According to scalar-relativistic r²SCAN, an isolated system of one neutral scandium atom and one neutral iron atom (lowest-energy electronic state found) has a HOMO energy at 0.2 Å of -4.37 eV, a HOMO energy at 0.25 Å of -3.33 eV, a HOMO energy at 0.3 Å of -4.30 eV, a HOMO energy at 0.35 Å of -3.97 eV, a HOMO energy at 0.4 Å of -4.09 eV and a HOMO energy at 0.45 Å of -4.20 eV.

According to rev-vdW-DF2, dissociation of adsorbed SiFI into adsorbed SiI and an adsorbed F atom on Ni-terminated δ-Ni₂Si(100) (axes b < a < c) has a F-Si bond length in the transition state (breaking bond) of 2.20 Å, an imaginary frequency of the transition state (magnitude, rigid slab) of 168 cm-1, a transition-state net Bader charge of the adsorbate of -0.34 e and a ΔZPE‡ (forward) of -0.03 eV.

According to r²SCAN+rVV10 with HSE06 band edges, the Moᵢ defect in GaSb (chemical potentials referenced to the elemental phases) (remark: an unsure finite-size correction; a lower state may be missing; not checked against measurements) has a formation energy with the Fermi level at midgap of 3.40 eV and a most stable charge state with the Fermi level at midgap of 0.00 e.

According to r²SCAN on r²SCAN+rVV10 geometries, 2H-WSe2 (P63/mmc) with Nb on 12.5% of the W sites (2.0×10²¹ cm⁻³) (bulk layered crystal, periodic array of neutral dopants, at the undoped r2SCAN+rVV10 lattice, no spin-orbit coupling) (remark: not checked against measurements) has a ΔEC on doping, lowest sublevel of the split edge of 0.076 eV, a spectral weight of the lowest level of the split conduction band edge of 85 %, a conduction band edge shift ΔEc on doping (second-lowest split level) of 0.165 eV and a spectral weight of the second-lowest level of the split conduction band edge of 10 %.

At the ωB97M-V/C-PCM//B3LYP-D4 level, B-O bond cleavage in [B(OH)₃-OH]⁻ by HF in aqueous solution (extra explicit H2O: 3, etchant: 1 mol/L, mechanism: dissociative) (remark: this method missed its lab check; the change with temperature is unreliable) shows a log10 of the Eyring rate constant per bond (s⁻¹) at 80 °C and 1 M etchant of 8.3.

According to HSE06 ΔSCF on r²SCAN+rVV10 geometries, a C atom (in CH3; bonded to 3 H, and to Al of the surface; one of 2 alike) of reacted InMe3 (split into CH3In (on O) and 2 × CH3 (on Al)) on clean α-Al₂O₃(0001) slab (coverage = 0.73/nm2) (remark: not checked against measurements; other products may be lower) has a C 1s CLS (ref.: C bonded to 3 H and In in InMe3 gas) of -1.07 eV.

At the LAK on r²SCAN geometries level, a Ga atom (neighbours O at 1.83, 1.83, 1.89 and 1.92 Å; nearest metal Zn at 2.85 Å; 4.58 Å from the defect) at an O vacancy holding one H (charge 0; as H on metal; the missing O was bonded to 3 Ga; nearest metals Ga at 1.3 Å, Ga at 1.7 Å, Ga at 2.8 Å, Ga at 3.3 Å and Ga at 3.5 Å) in amorphous Ga-Zn oxide (Ga:Zn = 5:1) (remark: not checked against measurements; a learned potential made the glass; the isotropic part lacks core polarization; this form is never the stable one in HSE06) shows an isotropic component of the ⁶⁹Ga hyperfine coupling tensor of 73.9 MHz, a ⁶⁹Ga principal HFCC (smallest in magnitude) of 69.5 MHz, an intermediate-magnitude principal component of the gallium-69 hyperfine interaction of 70.0 MHz and a largest-magnitude principal value of the ⁶⁹Ga hyperfine tensor of 82.2 MHz.

According to LAK with a full core hole on r²SCAN geometries, an O atom (neighbours In at 2.17 Å (which has 5 O), In at 2.22 Å (5 O), In at 2.28 Å (4 O), In at 2.32 Å (6 O); 3.64 Å from the defect) at an O vacancy (charge 0; the missing O was bonded to 3 In; nearest metals In at 1.5 Å, In at 1.8 Å, In at 3.0 Å, In at 3.6 Å and In at 3.7 Å) in amorphous In2O3 (remark: such values missed their lab check; a learned potential made the glass) has an O K-edge XAS onset shift vs. the same atom in the defect-free structure of -0.30 eV and a centre-of-gravity shift of the O K-edge absorption spectrum with respect to the same atom in the defect-free cell of -0.15 eV.

According to LAK on r²SCAN geometries, an O atom (neighbours Zn at 1.86 Å (which has 4 O), In at 2.04 Å (5 O), In at 2.13 Å (6 O); 2.33 Å from the defect) at an O vacancy holding two H (charge +1; as two H on metals; the missing O was bonded to 3 In and 1 Zn; nearest metals In at 2.2 Å, In at 2.2 Å, In at 2.5 Å, Zn at 2.6 Å and In at 3.3 Å) in amorphous In-Zn oxide (In:Zn = 2:1) (remark: a learned potential made the glass; the structure isn't a minimum in HSE06; this form is never the stable one in HSE06) has a s-projected atomic spin population (PAW sphere) of 0.005 electrons and a p-projected spin density integrated over the atomic PAW sphere of 0.124 electrons.

At the DFT (r2SCAN) level, Y₃Ge₄ in Cmcm (cell setting with a < b < c) shows a lattice parameter a of 4.078 Å, a lattice parameter b of 10.669 Å and a c lattice constant of 14.259 Å.

At the scalar-relativistic r²SCAN level, an isolated system of one neutral lithium atom and one neutral niobium atom (μ < 0 if Nb is δ−, lowest-energy electronic solution found) shows a dipole moment with the atoms 0.8 Å apart of 2.71 D, a dipole moment with the atoms 0.9 Å apart of 2.64 D, a dipole moment with the atoms 1 Å apart of 2.39 D, a dipole moment with the atoms 1.1 Å apart of 2.04 D, a dipole moment with the atoms 1.2 Å apart of 1.63 D and a dipole moment with the atoms 1.3 Å apart of 1.26 D.

At the detailed balance with unit sticking on r²SCAN+rVV10//rev-vdW-DF2 level, cyclo-CH₂CH₂CH₂CH₂CH₂CH₂CH₂CH₂ adsorbed on Rh(211) (remark: the same calculation in rev-vdW-DF2 missed its lab check on binding energies; the slab's lower magnetic state isn't used) shows a common logarithm of the desorption rate coefficient k_des in s⁻¹ at 200 °C of 3.1, a common logarithm of the desorption rate coefficient k_des in s⁻¹ at 300 °C of 5.4 and a common logarithm of the desorption rate coefficient k_des in s⁻¹ at 400 °C of 7.0.

At the a collision-limit estimate on ωB97M(2)//PBE0-D3(BJ) level, the gas-phase reaction SiCl3 → SiCl2 + Cl (remark: not checked against measurements) shows an upper bound on log10(k∞/s⁻¹) at 200 °C of -13.0, an upper bound on log10(k∞/s⁻¹) at 300 °C of -7.9 and an upper bound on log10(k∞/s⁻¹) at 400 °C of -4.3.

At the RPBE//r²SCAN+rVV10 level, the reaction 1/2 H2(g) → H(surface) on H adsorbed on clean Cu(110), coverage 16.7 nm⁻² (surface area of 0.72 nm² per cell) (remark: r2SCAN+rVV10 missed its lab check; a rebuilt layer, which a real surface needn't reach) shows a mean ΔE_rxn from zero up to this coverage of 0.05 eV and a mean energy change of the reaction on going from 11.2 nm⁻² to this coverage of 0.23 eV.

According to RPBE at r²SCAN's lattice, the (S_C–N_C) defect complex in C in Fd3̄m (charge +1, C3v symmetry, atom: the defect's N, with 3 C as neighbours) has an Einstein wavenumber ν̃_E in the stiffest direction with the remaining atoms held fixed of 1016 cm-1.

At the r²SCAN+rVV10 level, the ligand transfer Cl* + Al(CH3)3 → CH3* + AlCl(CH3)2, which hands CH3 to a top Cu atom (originally bonded to 4 Cl) on CuCl₂ (001) (surface area of 1.67 nm² per cell) (remark: not checked against measurements; a lower magnetic state may exist; its electronic state is in doubt) shows a reactant adsorption energy before reaction (negative means binding) of -0.49 eV, a reaction energy from the separated reactants to the separated products of -0.18 eV, an energy of the adsorbed products relative to the separated reactants, before desorption of -0.47 eV and an E_des of the gaseous product of 0.29 eV.

At the ωB97M-V//ωB97X-D3(BJ) level, the gas-phase dissociation MoCp2(OMe)2⁻ (rearranged) → MoCp2(OMe) + OCH3⁻ (remark: not checked against measurements; a ground state's spin is unsure) shows a ΔE of dissociation at 0 K of 1.62 eV.

According to DFT (r2SCAN), crystalline InGaZnO₄ (R3m) at a substitutional Tl doping level of 3.1×10²¹/cm³ (Ga-site fraction 25%) (crystalline, Ga and Zn in distinct layers, ordered neutral dopants, lattice constants fixed at pristine r2SCAN values, SOC neglected) (remark: not checked against measurements) has a number of free carriers each dopant contributes to the host bands of 0.00.

At the ωB97M-V//ωB97X-D3(BJ) level, gaseous 1-C4F8 (name: octafluoro-1-butene) (remark: not checked against measurements) shows an E(neutral) − E(anion) at the anion's equilibrium geometry of 2.15 eV.

At the PBEsol + defect scattering theory level, the V_Ni defect in Ni₅Al₃ in Cmmm (the 4e Ni site, with the a axis shorter than b) (remark: not checked against measurements) shows an average residual resistivity per at.% over crystal directions, dilute limit of 13.9 μΩ cm per at.%.

At the rev-vdW-DF2 level, the Si-terminated PtSi(011) surface with one Si atom at 1.9 Å depth replaced by Sn (c > a > b cell setting) (remark: this method missed its lab check on pure metals; metastable, as the impurity lies lower away from the site) shows an energy change on replacing one silicon atom with tin (source: solid α-tin, sink: solid silicon) of 0.89 eV and an energy of segregation from the corresponding site 5.1 Å deep to this site (negative if favorable) of -0.01 eV.

At the HSE06 (relaxed in HSE06) level, Cl at an interstitial site in amorphous In-Ga-Zn oxide (In:Ga:Zn = 3:2:1 at. ratio) (site where it sits as a chloride ion in charge state -1, Cl bonded to Zn at 2.29 Å and Ga at 2.57 Å, EF at the CBM, relative to ½Cl₂) (remark: a learned potential made the glass; not checked against measurements; one site in one model) shows a formation energy in charge state -1 of 0.18 eV.

According to transition-state theory with Eckart tunneling on PW6B95-D3(BJ)//ωB97X-D3(BJ), the gas-phase reaction Ru(C2H5)Cp(CO) + Si(NH2)4 → RuH(NHSi(NH2)3)(C2H5)Cp(CO) (second reactant: a molecular model of an amino group; surface modeled: silicon nitride) (remark: not checked against measurements) has a log₁₀ of the rate coefficient in cm³ molecule⁻¹ s⁻¹ at 100 °C in the high-pressure limit of -28.2, a log₁₀ of the rate coefficient in cm³ molecule⁻¹ s⁻¹ at 200 °C in the high-pressure limit of -25.6, a log₁₀ of the rate coefficient in cm³ molecule⁻¹ s⁻¹ at 300 °C in the high-pressure limit of -23.8 and a log₁₀ of the rate coefficient in cm³ molecule⁻¹ s⁻¹ at 400 °C in the high-pressure limit of -22.5.

According to r²SCAN+rVV10, the reaction RuCpEt(CO)2 → Ru(C5H5)Et(CO)* + CO (RuCpEt(CO)2 = dicarbonyl(cyclopentadienyl)(ethyl)ruthenium) at a full inhibitor layer of acetic acid (bound by AcOH + NH2* → C2H3O2* + NH3; 4.3 per nm²), less one molecule per cell, on amorphous Si3N4 with 4.3 NH2 and 4.3 NH per nm² (1.16 nm² cell) (remark: not checked against measurements; its edge-sharing tetrahedra may be unusually reactive; one patch of a glass that a learned potential made; the separated products may be too high; the slab has a lower form) has a reaction energy from the separated reactants to the separated products of 1.25 eV.